Computed values

With SevenNet-0 (machine-learned potential), we obtain for rhombohedral CeNF (R-3m, rhombohedral) (cell parameters taken from ThNF) a Hill shear modulus of 31.42 GPa, a VRH Young's modulus of 74.93 GPa, a C<sub>11</sub> of 155.3 GPa, a C<sub>12</sub> of 64.95 GPa, a C<sub>13</sub> of 25.69 GPa and a C<sub>33</sub> of 19.19 GPa. With MACE-MPA-0 (machine-learned potential), we obtain for orthorhombic Zn<sub>6</sub>TiY<sub>5</sub> (Immm, orthorhombic) a Hill shear modulus of 24.52 GPa, a VRH Young's modulus of 64.04 GPa, a ν<sub>H</sub> of 0.306, a polycrystalline longitudinal sound velocity of 3.932 km s⁻¹, a polycrystalline transverse sound velocity of 2.080 km s⁻¹ and a θ<sub>D</sub> from the mean sound velocity of 248.5 K. With PET-OMAD-S (machine-learned potential), we obtain for orthorhombic LiPd<sub>3</sub>La<sub>4</sub> (Pmm2, orthorhombic) a Hill shear modulus of 12.82 GPa, a VRH Young's modulus of 35.47 GPa, a ν<sub>H</sub> of 0.384, a polycrystalline longitudinal sound velocity of 3.057 km s⁻¹, a polycrystalline transverse sound velocity of 1.327 km s⁻¹ and a θ<sub>D</sub> from the mean sound velocity of 152.3 K. Calculations on Au8AgIn2 (C2/m) with PET-OMAD-S (machine-learned potential) yield a Hill shear modulus of 16.01 GPa, a VRH Young's modulus of 46.12 GPa, a ν<sub>H</sub> of 0.440, a polycrystalline longitudinal sound velocity of 3.025 km s⁻¹, a polycrystalline transverse sound velocity of 0.990 km s⁻¹ and a θ<sub>D</sub> from the mean sound velocity of 128.8 K. Calculations on cubic nickel(III) fluoride (NiF<sub>3</sub>) (Pm-3m, cubic) (cell parameters taken from TiF<sub>3</sub>) with MACE-MPA-0 (machine-learned potential) (remark: doubtful: a control may not isolate what it is meant to, or may not be quite as described) yield a Hill shear modulus of 36.19 GPa, a VRH Young's modulus of 85.71 GPa, a C<sub>11</sub> of 115.8 GPa, a C<sub>12</sub> of 9.91 GPa and a C<sub>44</sub> of 27.93 GPa. Calculations on tetragonal CaBeO<sub>2</sub> (I-42d, tetragonal) with GGA-PBEsol yield a Hill shear modulus of 51.99 GPa, a VRH Young's modulus of 137.9 GPa, a C<sub>11</sub> of 305.7 GPa, a C<sub>12</sub> of 97.20 GPa and a C<sub>13</sub> of 99.74 GPa. Calculations on monoclinic TlCdCsP<sub>2</sub> (C2/m, monoclinic) with PET-MAD-S 1.6 (machine-learned potential) yield a Hill shear modulus of 7.05 GPa, a VRH Young's modulus of 19.06 GPa, a ν<sub>H</sub> of 0.353, a polycrystalline longitudinal sound velocity of 2.417 km s⁻¹, a polycrystalline transverse sound velocity of 1.153 km s⁻¹ and a θ<sub>D</sub> from the mean sound velocity of 121.5 K. Calculations on monoclinic Bi<sub>2</sub>Sr<sub>2</sub>O<sub>7</sub> (C2/m, monoclinic) with PET-OMat-S (machine-learned potential) yield a Hill shear modulus of 18.42 GPa, a VRH Young's modulus of 50.21 GPa, a ν<sub>H</sub> of 0.363, a polycrystalline longitudinal sound velocity of 4.038 km s⁻¹, a polycrystalline transverse sound velocity of 1.872 km s⁻¹ and a θ<sub>D</sub> from the mean sound velocity of 230.3 K. Calculations on trigonal ordered In<sub>0.625</sub>Ga<sub>0.375</sub>Se (P3m1, trigonal) with MACE-MPA-0+D3(BJ) (machine-learned potential) yield a Hill shear modulus of 16.36 GPa, a VRH Young's modulus of 41.78 GPa, a C<sub>11</sub> of 73.62 GPa, a C<sub>12</sub> of 27.40 GPa, a C<sub>13</sub> of 11.23 GPa and a C<sub>33</sub> of 46.56 GPa. Calculations on cubic Na<sub>6</sub>PO<sub>5</sub>Br (F-43m, cubic) with GGA-PBEsol yield a Hill shear modulus of 15.58 GPa, a VRH Young's modulus of 41.67 GPa, a C<sub>11</sub> of 61.49 GPa, a C<sub>12</sub> of 33.23 GPa and a C<sub>44</sub> of 16.63 GPa. Calculations on LaYSbP (R3m) with PET-OMAD-S (machine-learned potential) yield a Hill shear modulus of 30.13 GPa, a VRH Young's modulus of 78.66 GPa, a C<sub>11</sub> of 102.4 GPa, a C<sub>12</sub> of 38.34 GPa, a C<sub>13</sub> of 58.09 GPa and a C<sub>33</sub> of 94.30 GPa. With PET-OMat-S (machine-learned potential), we obtain for monoclinic NiPt<sub>4</sub>Co<sub>2</sub>Ru (P2/m, monoclinic) a Hill shear modulus of 104.3 GPa, a VRH Young's modulus of 265.8 GPa, a ν<sub>H</sub> of 0.274, a polycrystalline longitudinal sound velocity of 4.583 km s⁻¹, a polycrystalline transverse sound velocity of 2.557 km s⁻¹ and a θ<sub>D</sub> from the mean sound velocity of 353.7 K. Calculations on trigonal Al<sub>3</sub>GaP<sub>3</sub>As (P3m1, trigonal) with r²SCAN yield a Hill shear modulus of 49.99 GPa, a VRH Young's modulus of 125.6 GPa, a C<sub>11</sub> of 159.6 GPa, a C<sub>12</sub> of 56.64 GPa and a C<sub>13</sub> of 39.25 GPa. With PET-OMat-S (machine-learned potential), we obtain for orthorhombic NiMg<sub>3</sub>O<sub>4</sub> (Cmmm, orthorhombic) a Hill shear modulus of 108.6 GPa, a VRH Young's modulus of 266.2 GPa, a maximum phonon frequency at Γ (simulation cell) of 552.5 cm^-1, a ν<sub>H</sub> of 0.226, a polycrystalline longitudinal sound velocity of 8.493 km s⁻¹ and a polycrystalline transverse sound velocity of 5.056 km s⁻¹. Calculations on hexagonal SnPd<sub>2</sub> (P6<sub>3</sub>/mmc, hexagonal) with PET-OMat-S (machine-learned potential) yield a Hill shear modulus of 27.48 GPa, a VRH Young's modulus of 77.23 GPa, a C<sub>11</sub> of 191.7 GPa, a C<sub>12</sub> of 146.0 GPa, a C<sub>13</sub> of 84.51 GPa and a C<sub>33</sub> of 209.8 GPa. With PET-OMat-S (machine-learned potential), we obtain for trigonal Sn<sub>6</sub>Co<sub>5</sub>Au (P-3m1, trigonal) a Hill shear modulus of 37.35 GPa, a VRH Young's modulus of 99.49 GPa, a C<sub>11</sub> of 121.1 GPa, a C<sub>12</sub> of 64.63 GPa, a C<sub>13</sub> of 97.38 GPa and a C<sub>33</sub> of 179.2 GPa. With SevenNet-0 (machine-learned potential), we obtain for tetragonal Ru<sub>2</sub>ScGeSi (I4mm, tetragonal) a Hill shear modulus of 30.41 GPa, a VRH Young's modulus of 85.51 GPa, a C<sub>11</sub> of 204.1 GPa, a C<sub>12</sub> of 120.1 GPa, a C<sub>13</sub> of 124.0 GPa and a C<sub>33</sub> of 217.9 GPa. Calculations on tetragonal CuLiSO<sub>4</sub> (I-4, tetragonal) with MACE-MPA-0 (machine-learned potential) yield a Hill shear modulus of 10.89 GPa, a VRH Young's modulus of 30.28 GPa, a C<sub>11</sub> of 53.57 GPa, a C<sub>12</sub> of 33.88 GPa, a C<sub>13</sub> of 46.69 GPa and a C<sub>33</sub> of 71.76 GPa. With PET-OMat-S (machine-learned potential), we obtain for tetragonal ReV<sub>8</sub> (I4/mmm, tetragonal) a Hill shear modulus of 31.15 GPa, a VRH Young's modulus of 88.56 GPa, a C<sub>11</sub> of 270.9 GPa, a C<sub>12</sub> of 144.8 GPa, a C<sub>13</sub> of 142.5 GPa and a C<sub>33</sub> of 286.0 GPa. With MACE-MPA-0 (machine-learned potential), we obtain for AuAgNi2In (R3m) a Hill shear modulus of 23.38 GPa, a VRH Young's modulus of 65.07 GPa, a C<sub>11</sub> of 124.0 GPa, a C<sub>12</sub> of 87.68 GPa, a C<sub>13</sub> of 77.64 GPa and a C<sub>33</sub> of 168.6 GPa. With SevenNet-l3i5 (machine-learned potential), we obtain for rhombohedral CoPbC<sub>2</sub>O<sub>6</sub> (R-3m, rhombohedral) a Hill shear modulus of 19.69 GPa, a VRH Young's modulus of 54.73 GPa, a C<sub>11</sub> of 174.4 GPa, a C<sub>12</sub> of 88.40 GPa, a C<sub>13</sub> of 45.96 GPa and a C<sub>33</sub> of 92.21 GPa. Calculations on rhombohedral TiCoY<sub>2</sub>O<sub>6</sub> (R-3, rhombohedral) with PET-OMat-S (machine-learned potential) yield a Hill shear modulus of 54.64 GPa, a VRH Young's modulus of 142.0 GPa, a C<sub>11</sub> of 248.5 GPa, a C<sub>12</sub> of 134.4 GPa, a C<sub>13</sub> of 56.32 GPa and a C<sub>33</sub> of 145.6 GPa. With r²SCAN, we obtain for orthorhombic IrVTa<sub>5</sub>Sb (Pmm2, orthorhombic) a Hill shear modulus of 95.85 GPa, a VRH Young's modulus of 251.0 GPa, a ν<sub>H</sub> of 0.309, a polycrystalline longitudinal sound velocity of 4.757 km s⁻¹, a polycrystalline transverse sound velocity of 2.500 km s⁻¹ and a θ<sub>D</sub> from the mean sound velocity of 322.5 K. With MACE-MPA-0 (machine-learned potential), we obtain for monoclinic NbYS<sub>4</sub> (C2/c, monoclinic) a Hill shear modulus of 21.15 GPa, a VRH Young's modulus of 56.46 GPa, a ν<sub>H</sub> of 0.335, a polycrystalline longitudinal sound velocity of 4.673 km s⁻¹, a polycrystalline transverse sound velocity of 2.329 km s⁻¹ and a θ<sub>D</sub> from the mean sound velocity of 277.6 K.